Computed values

DFT (PBE) predicts that YScTa2O8 (P1) (remark: doubtful: it includes the strain energy of another functional's geometry) has an E$_{mix}$ (ref. YTaO$_4$ and ScTaO$_4$, both P21) of 7.293 meV/atom.